{"compound": "low-cristobalite SiO₂ (101) facet terminated by single silanols at 4.9/nm²", "system": "surface O atom (bonded to Si, and to Hf of the adsorbate; 0.3 Å below the adsorbate-free surface's top heavy atom) beside the adsorbed product of the step O-H* + HfI4 → O-HfI3* + HI, adsorbed at a surface density of 0.61 × 10¹⁴ per cm²", "method": "r2SCAN on r2SCAN+rVV10 geometries", "remark": "the product may have lower forms", "Bader charge on O in the ground state [e]": -1.42, "atoms-in-molecules (AIM) charge on O with the core vacancy present and its charge counted [e]": -0.83}
{"compound": "monoclinic HfO2", "space_group": "P21/c", "system": "Rh on Hf's site, charge -1", "method": "r²SCAN", "O Bader charge averaged over 2 atoms located 2.0 Å from the center of the defect [e]": -1.15, "Bader charge of one O atom 2.1 Å from the defect center (lower value of the 2 types at that distance) [e]": -1.25, "q_Bader(O) for one atom 2.1 Å from the defect center (higher of 2 distinct values at this distance) [e]": -1.19, "O Bader charge averaged over 2 atoms located 2.2 Å from the center of the defect [e]": -1.28, "q_Bader(O) for one atom 2.8 Å from the defect center [e]": -1.30, "q_Bader(Hf) for one atom 3.1 Å from the defect center [e]": 2.64}
{"compound": "a-InGaZnO₄ with OH coverage of 6.9 nm⁻²", "system": "surface O atom (bonded to Ga and In, and to Al of the adsorbate; 0.4 Å below the adsorbate-free surface's top heavy atom; one of 2 alike) beside the adsorbed product of the step O-H* + O-AlMe2* → (O)2AlMe* + CH4 (earlier: AlMe3 monomer binds at O-H and loses Me as CH4), adsorbed at a surface density of 0.86 × 10¹⁴ per cm²", "method": "r2SCAN on r2SCAN+rVV10 geometries", "remark": "one small patch, and a learned potential made the glass; the surface is metastable, as it has a lower form; the product may have lower forms", "Bader charge on O in the ground state [e]": -1.36, "atoms-in-molecules (AIM) charge on O with the core vacancy present and its charge counted [e]": -0.82}
{"compound": "hydroxylated monoclinic ZrO2(-111), with 4.5 bridging OH per nm²", "system": "surface O atom (bonded to 2 H and Zr; donating an H bond to O; 0.9 Å above the adsorbate-free surface's top heavy atom) beside reacted acetic acid (split into C2H3O2 (on Zr) and H (on O)), coverage 0.75 per nm²", "method": "r2SCAN on r2SCAN+rVV10 geometries", "remark": "other products may be lower", "Bader charge on O in the ground state [e]": -1.33, "atoms-in-molecules (AIM) charge on O with the core vacancy present and its charge counted [e]": -1.00}
{"compound": "amorphous Al₂O₃ with a surface fluorine density of 7.2 nm⁻²", "system": "O atom (bonded to C, and to Al of the surface) of intact adsorbed CoCp(CO)2, adsorbed at a surface density of 0.90 × 10¹⁴ per cm²", "method": "r2SCAN on r2SCAN+rVV10 geometries", "remark": "one small patch, and a learned potential made the glass; the surface is metastable, as it has a lower form; a bond of the surface opens", "Bader charge on O in the ground state [e]": -1.29, "atoms-in-molecules (AIM) charge on O with the core vacancy present and its charge counted [e]": -0.77, "screening electrons gained by the adsorbate with the core hole (Bader count, which overstates charge transfer)": 0.08}
{"compound": "cubic O₃Y₂", "system": "F substituting for O, charge +1, atom: O with 4 Y at 2.18 to 2.35 Å, 4.6 Å from the defect", "method": "r²SCAN", "ground-state Bader charge of O [e]": -1.45, "O Bader charge variation ΔQ with respect to the perfect lattice [e]": 0.02}